Calculated properties

compound; space group; system; method; remark; result
cubic TaAlCo₄; F4̄3m; -; r²SCAN; -; lowest zone-center optical phonon frequency (negative if imaginary) 41.49 1/cm
orthorhombic CrB₄; Immm; +0.8% uniaxial strain along [100]; PBEsol; -; lowest zone-center optical phonon frequency (negative if imaginary) 399.8 1/cm
Y2Pt2In; Immm; -; PET-OMat-S (machine-learned potential); -; lowest zone-center optical phonon frequency (negative if imaginary) 44.14 1/cm
orthorhombic Al₅Sb₃Se₃; Pmm2; -; PBEsol; -; lowest zone-center optical phonon frequency (negative if imaginary) 40.47 1/cm
orthorhombic Li₅AuCu₄; Cmmm; -; PBEsol; -; lowest zone-center optical phonon frequency (negative if imaginary) 55.17 1/cm
AgCuBi; I4mm; -; PBEsol; doubtful: differences from other cells or methods may come from unequal k-meshes, smearings or other settings; lowest zone-center optical phonon frequency (negative if imaginary) 46.13 1/cm
D022 TiAl₃; -; -; r²SCAN; -; lowest zone-center optical phonon frequency (negative if imaginary) 206.0 1/cm
tetragonal TaCo₂Ni; P4/mmm; on the lattice of TaRh2Ni; PET-OMat-S (machine-learned potential); -; lowest zone-center optical phonon frequency (negative if imaginary) 101.5 1/cm
rhombohedral Bi₆WO₁₂; R3̄; +3% shear strain between [1-100] and [11-20]; r²SCAN; -; "lowest zone-center optical phonon frequency (negative if imaginary) 62.26 1/cm; mean high-frequency relative permittivity 6.023; isotropically averaged refractive index n(λ → ∞) 2.454"
LiYCl4; C2/m; -; rVV10; -; lowest zone-center optical phonon frequency (negative if imaginary) 67.03 1/cm
B19 TiAu; Pmma; +0.5% biaxial strain in the (001) plane; HSE06; -; lowest zone-center optical phonon frequency (negative if imaginary) 74.37 1/cm
trigonal ordered Sn₀.₇₅Ge₀.₂₅S₀.₅Se₁.₅; P3m1; -; r2SCAN+D3(BJ); -; lowest zone-center optical phonon frequency (negative if imaginary) 15.75 1/cm
rhombohedral Mg₂RuGa₃; R3̄m; -3% biaxial strain in the (0001) plane, other dimensions held; SevenNet-l3i5 (machine-learned potential); -; lowest zone-center optical phonon frequency (negative if imaginary) 40.51 1/cm
rhombohedral ordered Mg₀.₅Hg₀.₅S₀.₇₅Se₀.₂₅; R3m; -; PBEsol; -; lowest zone-center optical phonon frequency (negative if imaginary) 19.57 1/cm
orthorhombic IrPdGeSi; Pmn2₁; -; PBEsol; -; "lowest zone-center optical phonon frequency (negative if imaginary) 89.62 1/cm; electron-phonon coupling parameter 0.378; electronic mean free path at T = 300 K 6.506 nm"
cubic perovskite SrSiO₃; -; -0.8% uniaxial strain along [110]; PBEsol; -; "lowest zone-center optical phonon frequency (negative if imaginary) 244.9 1/cm; average lattice thermal conductivity at 300 K 17.39 W/m-K; average lattice thermal conductivity of the isotopically pure crystal at 300 K 17.49 W/m-K"
Sr2Sc2O5; P4/mmm; on the lattice of Ba2Sc2O5; r²SCAN; -; "lowest zone-center optical phonon frequency (negative if imaginary) -83.93 1/cm; mean high-frequency relative permittivity 3.874; isotropically averaged refractive index n(λ → ∞) 1.968; ne − no -0.051"
monoclinic V₃Zn₆Al₂Ga; C2/m; at 6 GPa; r²SCAN; -; lowest zone-center optical phonon frequency (negative if imaginary) 129.8 1/cm
AsSI; C2/m; -; MACE-MPA-0+D3(BJ) (machine-learned potential); -; lowest zone-center optical phonon frequency (negative if imaginary) -44.64 1/cm
tetragonal SrCdWMoO₈; I4̄; -; r²SCAN; -; lowest zone-center optical phonon frequency (negative if imaginary) 85.88 1/cm
InAu2Bi; Pmmn; -; SevenNet-0 (machine-learned potential); doubtful: it relaxed to a cell whose proportions differ from the given one's by over 8%; lowest zone-center optical phonon frequency (negative if imaginary) 15.20 1/cm
rhombohedral KTlI₂; R3m; +1.5% uniaxial strain along [11-20]; PET-OMat-S (machine-learned potential); -; lowest zone-center optical phonon frequency (negative if imaginary) 33.60 1/cm
MgBi2HfO6; R3; +3% shear strain between [11-20] and [0001]; PBEsol; -; lowest zone-center optical phonon frequency (negative if imaginary) 72.48 1/cm
BaMgSe2; Cmcm; on the lattice of BaMgS2; HSE06; -; lowest zone-center optical phonon frequency (negative if imaginary) -49.37 1/cm